DFT results

LDA run on ZnNa2PH in P21/m, (100) surface, 17.9 Å film (remark: doubtful: it includes the strain energy of another functional's geometry) finished: surface energy = 0.40 J m-2
TM run on PtSbAs in P21/c, (001) surface, 12.5 Å film (remark: doubtful: it includes the strain energy of another functional's geometry) finished: surface energy = 0.95 J m-2